formula & case & theory & remark & X-ray absorption onset E$_{onset}$ at the O K edge (0.25 Mb criterion) [eV] & center of gravity of the O K-edge absorption from 528 to 548 eV [eV] & photon energy of the 1st of 3 absorption maxima at the oxygen K edge [eV] & energy of the 2nd of 3 maxima in the oxygen K-edge X-ray absorption spectrum [eV] & position of the 3rd of 3 oxygen K-edge X-ray absorption peaks [eV] \\
\hline
a-InGaZnO$_4$ (cooling rate 3 K/ps) & O atom (neighbours Zn at 2.00 Å (which has 5 O), Zn at 2.02 Å (5 O), Zn at 2.05 Å (4 O), In at 2.18 Å (5 O)), no defects, quench #5, broadening = 1 eV, energy calibrated to expt. ZnO peak & r²SCAN with a full core hole & such values missed their lab check; a learned potential made the glass & 531.70 & 538.52 & 533.9 & 538.1 & 545.3 \\
a-In-Zn-O (cation ratio In:Zn = 2:1) & O atom (neighbours In at 2.09 Å (which has 5 O), In at 2.15 Å (6 O), In at 2.18 Å (5 O), In at 2.31 Å (6 O); 2.48 Å from the defect) at an O vacancy (charge +2; the missing O was bonded to 4 In; nearest metals In at 2.1 Å, In at 2.3 Å, In at 2.5 Å, In at 2.6 Å and In at 3.3 Å), 1 eV broadening applied, energy calibrant: measured ZnO peak & r²SCAN with a full core hole & such values missed their lab check; a learned potential made the glass & 531.31 & 538.13 & 533.2 & 537.2 & 539.6 \\